First-principles data

Crystal  Symmetry  System  Functional  Remark  Result  experimental value
WTeSe  -  two-dimensional crystal, in-plane strain: +0.75%, biaxial  PET-OMat-S (machine-learned potential)  -  frequency of the lowest Γ-point optical mode (negative values denote imaginary frequencies) 76.46 cm⁻¹  -
cadmium calcium nitride Cd2CaN2  I4/mmm  -  MACE-MPA-0 (machine-learned potential)  -  frequency of the lowest Γ-point optical mode (negative values denote imaginary frequencies) -60.49 cm⁻¹  -
tin silicide SnSi5  I-4m2  at the lattice parameters of GeSi5  GGA-PBEsol  doubtful: differences from other cells or methods may come from unequal k-meshes, smearings or other settings  frequency of the lowest Γ-point optical mode (negative values denote imaginary frequencies) 64.11 cm⁻¹  -
WMoS2Se2  P-6m2  +3.6% biaxial strain in the (0001) plane  rev-vdW-DF2  -  frequency of the lowest Γ-point optical mode (negative values denote imaginary frequencies) 22.24 cm⁻¹  -
S  P3221  -  PBE+D3(BJ)  -  frequency of the lowest Γ-point optical mode (negative values denote imaginary frequencies) 126.4 cm⁻¹; average high-frequency dielectric constant 5.971; directionally averaged long-wavelength refractive index 2.444; birefringence Δn (n_e − n_o) 0.841  S (orthorhombic, Fddd): refractive index 2.04 (at 589 nm, single value); S (rhombic, Fddd): size of the birefringence 0.29 (at 589 nm)
Ta3SeI7  P63mc  at 2 GPa  PET-MAD-S 1.6+D3(BJ) (machine-learned potential)  -  frequency of the lowest Γ-point optical mode (negative values denote imaginary frequencies) 22.34 cm⁻¹  -
marcasite-type FeP2  Pnnm  +4.5% biaxial strain in the (001) plane, other dimensions held  GGA-PBEsol  -  frequency of the lowest Γ-point optical mode (negative values denote imaginary frequencies) 195.3 cm⁻¹  -
Si2GeN4  P21/m  -1% uniaxial deformation along [010]  GFN1-xTB (tight binding)  -  frequency of the lowest Γ-point optical mode (negative values denote imaginary frequencies) 111.7 cm⁻¹  -
titanium tungsten silicide TiW3Si8  Immm  -  PET-OMat-S (machine-learned potential)  -  frequency of the lowest Γ-point optical mode (negative values denote imaginary frequencies) 142.1 cm⁻¹  -
Hf2NbTiO8  P-4m2  -  MACE-MPA-0 (machine-learned potential)  -  frequency of the lowest Γ-point optical mode (negative values denote imaginary frequencies) -134.9 cm⁻¹  -
BaSrHfSnO6  Pmmm  -  GGA-PBE  -  frequency of the lowest Γ-point optical mode (negative values denote imaginary frequencies) -67.84 cm⁻¹; average high-frequency dielectric constant 4.404; directionally averaged long-wavelength refractive index 2.099  -
cubic ReO3  Pm-3m  +1% uniaxial strain along [001]  r2SCAN meta-GGA  -  frequency of the lowest Γ-point optical mode (negative values denote imaginary frequencies) 315.6 cm⁻¹  -